{"formula": "RuRh2Pd", "sg": "P4/mmm", "case": "(110) surface, 3.8 Å film", "xc": "GGA-PBEsol", "surface energy [J/m²]": 2.72}